Calculated properties

The reaction Y* + 3 F* + HCl(g) → Y vacancy + YF2Cl(g) + HF(g) at a top Y atom (originally bonded to 8 F) on (010) YF3 (surface unit cell of 1.66 nm²) was studied in RPBE//r²SCAN+rVV10 (remark: r2SCAN+rVV10 missed its lab check on which materials etch), where its overall reaction energy per atom removed equals 3.56 eV.
Within HSE06-D3(BJ)//r²SCAN+rVV10 with a CCSD(T) cluster correction, the etch step (*Si)2(*SiF)Si• + HBr(g) → (*Si)2(*SiF)SiBr + H(g) (the dangling bond taking Br from HBr) on (2×1)-reconstructed Si(100) carrying one F on every dimer atom (surface unit cell of 1.18 nm²) (remark: not checked against measurements) is found to have an adsorption energy before reaction (negative if bound) of -0.29 eV, a reaction energy (from the separated reactants to the separated products) of 0.30 eV, a reaction energy (from the separated reactants to the adsorbed products, before desorption) of 0.29 eV and a desorption energy of the gaseous product of 0.01 eV.